Simulation summary

Q: What does GGA-PBE give for the (010) surface plane of ThSi (thorium monosilicide) [Cmcm]?
A: The work function is 2.7 eV.

Task: estimate the r²SCAN result for the (001) surface plane of YPdGe2 (yttrium palladium germanide) [Immm].
Answer: work function 3.6 eV

Q: What does r²SCAN give for the (101) surface of Nb2OsB2 [P4/mnc]?
A: The work function is 4.5 eV.

Q: What does r²SCAN give for the (101) surface of BaPd2Si [Pnma]?
A: The work function is 2.0 eV.

Task: estimate the r2SCAN+rVV10 result for the (001) surface plane of Li-Ir-Bi compound LiIrBi [P4/nmm].
Answer: work function 3.3 eV

Task: estimate the GGA-PBE result for the (110) surface plane of Ta-Tc compound TaTc [Pm-3m].
Answer: work function 4.6 eV

Q: What does r²SCAN give for the (100) surface plane of Ba-Pt-Sn compound BaPtSn3 [I4mm]?
A: The work function is 3.7 eV.

Q: What does GGA-PBE give for the (101) surface plane of Au-Be compound Au2Be [I4/mcm]?
A: The work function is 4.9 eV.

Q: What does r²SCAN give for the (001) surface plane of Li8Pd5H6 (lithium palladium hydride) [I4/mmm]?
A: The work function is 2.1 eV.

Q: What does GGA-PBE give for the (001) surface plane of Sr-Pd-Al compound Sr2Pd2Al [Immm]?
A: The work function is 2.1 eV.

Task: estimate the GGA-PBE result for the (101) surface plane of La-Tl compound La5Tl3 [I4/mcm].
Answer: work function 3.1 eV

Task: estimate the r2SCAN+rVV10 result for the (0001) surface of KBaPt3Sb3 [P-6].
Answer: work function 2.1 eV